* tetragonal Pd₂ZnIn₂ [P4/mbm], (100) surface, thickness t = 3.4 Å: PBEsol surface energy γ 1.3 J/m²
* orthorhombic EuI₂ [Pbca], (010) surface, thickness t = 14.8 Å: r²SCAN surface energy γ 0.2 J/m²
* NiCu [P63/mmc], (10-10) surface, 6.4 Å film: r²SCAN (remark: doubtful) surface energy γ 1.9 J/m²
* rhombohedral Mg₂Cd₃STe₄ [R3m], (112̄0) surface, thickness t = 6.7 Å: r²SCAN surface energy γ 0.3 J/m²
* trigonal K₃Cl₂I [P3̄m1], (112̄0) surface, thickness t = 9.2 Å: PBEsol surface energy γ 0.2 J/m²
* orthorhombic HfTi₂N [Cmmm], (100) surface, thickness t = 4.6 Å: r²SCAN surface energy γ 2.1 J/m²
* tetragonal TiRhPtZn [I4̄m2], (100) surface, thickness t = 8.0 Å: HSE06 (remark: doubtful: it includes the strain energy of another functional's geometry) surface energy γ 2.4 J/m²
* AgCu7 [I4/mmm], (100) surface, 7.3 Å film: MACE-MPA-0 (machine-learned potential) surface energy γ 1.2 J/m²
* tetragonal Hf₅MnRh₄ [P4/mmm], (110) surface, thickness t = 4.5 Å: MACE-MPA-0 (machine-learned potential) surface energy γ 1.5 J/m²
* tetragonal Mn₄FeAl₅ [P4/mmm], (101) surface, thickness t = 11.0 Å: MACE-MPA-0 (machine-learned potential) surface energy γ 2.1 J/m²
* MgRh2In [Fm-3m], (110) surface, 8.9 Å film: LDA (remark: doubtful: it includes the strain energy of another functional's geometry) surface energy γ 1.8 J/m²
* orthorhombic Ru₃Rh₂CoAl₆ [Immm], (001) surface, thickness t = 18.8 Å: HSE06 (remark: doubtful: it includes the strain energy of another functional's geometry) surface energy γ 2.4 J/m²
* Mn2Bi3 [R-3c], (10-11) surface, 8.5 Å film: MACE-MPA-0 (machine-learned potential) surface energy γ 0.7 J/m²
* Pt2Sn3 [R-3c], (10-11) surface, 11.1 Å film: PET-OMat-S (machine-learned potential) surface energy γ 0.8 J/m²
* tetragonal TaPdZn₂ [P4/mmm], (110) surface, thickness t = 6.1 Å: HSE06 (remark: doubtful: it includes the strain energy of another functional's geometry) surface energy γ 1.9 J/m²
* monoclinic Cd₃O₂Cl₂ [P2₁/c], (001) surface, thickness t = 11.9 Å: PBEsol surface energy γ 0.6 J/m²